Task: estimate the HSE06 result for B6Ge [R-3m].
Answer: formation enthalpy 0.06 eV atom⁻¹